At the HSE06 hybrid DFT level, Mg<sub>2</sub>ZnTe<sub>3</sub>O<sub>12</sub> (#60) shows a net spin moment of 0.0 μB per atom.
According to r2SCAN meta-GGA, CaTa<sub>8</sub>C<sub>8</sub> (#65) has a net spin moment of 0.0 μB per atom.
According to r2SCAN+rVV10, Cs2HgSnS4 (Pbca) has a net spin moment of 0.0 μB per atom.
According to r2SCAN meta-GGA, monoclinic double perovskite Sr<sub>2</sub>SmNbO<sub>6</sub> (remark: 4f moments left out) has a net spin moment of 0.0 μB per atom.
At the r2SCAN meta-GGA level, La<sub>4</sub>AlN<sub>3</sub> (#194) (remark: the magnetic order is undecided) shows a net spin moment of 0.0 μB per atom.
According to r2SCAN meta-GGA, Sm(CN<sub>2</sub>)Cl (#11) (remark: 4f moments left out) has a net spin moment of 0.0 μB per atom.
According to r2SCAN meta-GGA, CaGa2SiAs4 (I-42m) has a net spin moment of 0.0 μB per atom.
At the r2SCAN meta-GGA level, IrCuZn<sub>6</sub> (#123) shows a net spin moment of 0.0 μB per atom.
When Co3B (Pnma) is measured, the saturation moment per atom is 0.84 μB (Fe3C type, bulk magnetic measurements). At the r2SCAN meta-GGA level, Co<sub>3</sub>B (#62) shows a net spin moment of 1.1 μB per atom.
According to r2SCAN meta-GGA, La<sub>4</sub>Sc<sub>4</sub>PS<sub>10</sub>Cl (#1) has a net spin moment of 0.0 μB per atom.
According to r2SCAN meta-GGA, Th<sub>3</sub>Cu<sub>3</sub>Be<sub>2</sub>Si (#189) has a net spin moment of 0.1 μB per atom.
At the r2SCAN meta-GGA level, LaMgSi (#62) shows a net spin moment of 0.0 μB per atom.